Simulation summary

At the PBE level, double perovskite CrLa2MnO6 shows a maximum on-site magnetic moment of 3.02 Bohr magnetons, a magnetisation μ0M of 0.10 T, an absolute DOS spin polarization at EF of 100 % and an energetic preference for ferromagnetism over the lowest-lying alternative ordering of -39 meV per magnetic atom.
According to r2SCAN, orthorhombic Cs2CuO2 (Immm, orthorhombic) has a maximum on-site magnetic moment of 0.40 Bohr magnetons, a magnetisation μ0M of 0.00 T and an energetic preference for ferromagnetism over the lowest-lying alternative ordering of -22 meV per magnetic atom.